Calculated properties

amorphous HfO2 surface with an OH density of 6.7 nm⁻², reaction [C6H5O3P]H* + Hf(NMe2)4 → [C6H5O3P]Hf(NMe2)3* + HNMe2 (Hf(NMe2)4 = tetrakis(dimethylamido)hafnium) at a full inhibitor layer of phenylphosphonic acid (bound by PhPO3H2 + OH* → PC6H5O3* + H* + H2O; 3.3 per nm²), 1.19 nm² surface unit cell, gas-phase pressure of 10 Pa by transition-state theory on HSE06-D3(BJ)//r²SCAN+rVV10 (remark: not checked against measurements; from a constrained structure, not a true saddle; one patch of a glass that a learned potential made; the separated products may be too high; the top may be a constrained point on the way into the layer; with estimated vibrations) => log₁₀ of the net reaction rate per surface site (s⁻¹) at 150 °C, side reactions ignored -8.3, log₁₀ of the net reaction rate per surface site (s⁻¹) at 250 °C, side reactions ignored -7.8, log₁₀ of the net reaction rate per surface site (s⁻¹) at 350 °C, side reactions ignored -7.4
amorphous SiO2 with a methylated surface, used as a model of SiOCH, having 2.8 Si-CH3 and 1.4 OH per square nanometer, reaction O-H* + CoCp(CO)2 → O-Co(CO)2* + CpH (CoCp(CO)2 = dicarbonyl(cyclopentadienyl)cobalt) at a full inhibitor layer of acetic acid (bound by AcOH + OH* → C2H3O2* + H2O; 0.7 per nm²), 1.45 nm² surface unit cell, gas-phase pressure of 10 Pa by transition-state theory on ωB97M-V//r²SCAN+rVV10 (remark: not checked against measurements; one patch of a glass that a learned potential made; the slab may have a lower form; with estimated vibrations) => decadic logarithm of the rate coefficient in s⁻¹ for reaction out of the adsorbed state at 250 °C -15.5
TiN (100), bare, reaction [C6H5N]H* + Mn(iPr-amd)2 → [C6H5N]Mn(iPr-amd)* + HiPr-amd (Mn(iPr-amd)2 = bis(N,N'-diisopropylacetamidinato)manganese) at a full inhibitor layer of aniline (bound by aniline → C6H6N* + ½ H2; 4.5 per nm²), cell footprint 1.78 nm² by rev-vdW-DF2//r²SCAN+rVV10 (remark: not checked against measurements; a structure isn't fully relaxed; from a constrained structure, not a true saddle) => ETS relative to the separated reactants 4.85 eV, barrier height measured from the adsorbed state 5.48 eV
bare tungsten(110), trimethylaluminium adsorbed on a full inhibitor layer of aniline (bound by aniline → C6H6N* + ½ H2; 2.7 per nm²), less one molecule per cell,, cell footprint 1.48 nm² by r²SCAN+rVV10 => d_min(Al_molecule–W_surface) 2.75 Å, vertical position of the precursor's Al atom relative to the topmost non-hydrogen atom of the unperturbed layer, positive above -0.2 Å, net molecular charge in the adsorbed state (Bader partitioning) -0.06 e
bare Ru(0001), reaction [C3H4F3S]* + HfCl4 → Cl* + [C3H4F3S]HfCl3 at a full inhibitor layer of CF3C2H4SH (bound by CF3C2H4SH → C3H4SF3* + ½ H2; 5.7 per nm²), 1.57 nm² cell, gas at 10 Pa by transition-state theory on r²SCAN+rVV10 (remark: not checked against measurements; an inhibitor lifts off the surface, over an unknown barrier; from a constrained structure, not a true saddle; includes a rearrangement of the surface; the top may be a constrained point on the way into the layer; with estimated vibrations) => Arrhenius activation energy at 250 °C, relative to the adsorbed state 2.25 eV, log10 of the prefactor of the reaction from the adsorbed state in s⁻¹ at 250 °C 12.4, decadic logarithm of the rate coefficient in s⁻¹ for reaction out of the adsorbed state at 250 °C -9.4, log10 of the reaction probability per surface collision at 250 °C -23.7
bare copper(111), reaction C8H18O3P* + H2O → OctPO3H2 + OH* at a full inhibitor layer of octylphosphonic acid (bound by OctPO3H2 → PC8H18O3* + ½ H2; 5.4 per nm²), cell footprint 1.48 nm² by RPBE//r²SCAN+rVV10 (remark: r2SCAN+rVV10 missed its lab check on layers' densities and losses; a higher saddle may lie on the way; an unconfirmed saddle; other bonds change too) => ETS relative to the separated reactants 1.30 eV